First-principles data

DFT-r2SCAN gives Bi2UO6 [P21/c] a ΔE_f of -2.2 eV/atom.
DFT-r2SCAN predicts that CuPt₂ScO₆ [P2, no. 3] has a volume per atom of 11 A^3/atom.
DFT-r2SCAN gives CuGe₂As₃ [Cc, no. 9] a volume per atom of 22 A^3/atom.
PBEsol+DMFT at 600 K with a fixed double counting, paramagnetic predicts that Hf2V3Ga [P63/mmc] (double counting: fixed, bands: pbesol, kelvin: 600) has a computed paramagnetic-phase band gap from dynamical mean-field theory of 0.0 eV, a ratio of the DMFT effective mass to the band mass of 1.30, a Sommerfeld constant per formula unit calculated within DMFT of 31.3 mJ/(mol K²), a maximum persistent local magnetic moment along one axis in the paramagnetic state (DMFT) of 0.43 μB and a largest DMFT instantaneous local moment m_inst along the spin quantisation axis of 1.95 μB.
r2SCAN+U predicts that TlFeO₂ [R-3c, no. 167] has a max. atomic moment of 3.67 μB, a μ_0M_s of 0.00 T and an energy change from FM to the most stable non-FM ordering of -311 meV per magnetic atom.
DFT-r2SCAN gives Mo₄C [Pmn2₁, no. 31] a volume per atom of 14 A^3/atom.
r2SCAN+U gives YCoMnF₇ [Cc, no. 9] a computed smallest direct gap of 3.62 eV.
r2SCAN+U+rVV10 predicts that CrRuSbO₇ [Cmcm, no. 63] has a ΔE_f of -1.4 eV/atom.
r2SCAN+rVV10 predicts that CoCu₂GeAs₃ [P-1, no. 2] has a density ρ of 7.29 g cm⁻³, a decomposition energy ΔE_d (compound minus competing phases) of 102 meV atom⁻¹, a cohesive energy (E_coh) of 3.86 eV/atom and a density of states at the Fermi level of 0.22 per eV per atom.
DFT-r2SCAN predicts that ScZn₂Ga [Cmc2₁, no. 36] has a ΔE_f of -0.4 eV/atom.
DFT-r2SCAN predicts that niobium dinitride [Cmce, no. 64] has a ΔE_f of -0.7 eV/atom.
DFT-r2SCAN gives LaCoC [P4/mmm, no. 123] a net spin moment of 0.0 Bohr magnetons per atom.
a test of r2SCAN+U's magnetic order (no splitting calculated) gives manganese(III) fluoride [C2/c, no. 15] a mean altermagnetic spin-splitting energy calculated with the HSE06 hybrid functional of 0.000 eV.
DFT-r2SCAN gives NaCaVO4 [Cmcm] a bulk modulus B_0 of 80 GPa.
DFT-r2SCAN predicts that BaSc₂Sn₃ [C2/m, no. 12] has a density ρ of 5.34 g cm⁻³, a decomposition energy ΔE_d (compound minus competing phases) of 72 meV atom⁻¹, a cohesive energy (E_coh) of 3.99 eV/atom and a density of states at the Fermi level of 0.42 per eV per atom.
DFT-r2SCAN gives TiCr2Ir3 [Cmcm] a computed band gap E_g of 0.0 eV.